Within hybrid DFT (HSE06), ordered VI$_{0.5}$Br$_{1.5}$ in C2/m is found to have a max abs(m) in V atomic spheres of 2.58 Bohr magnetons.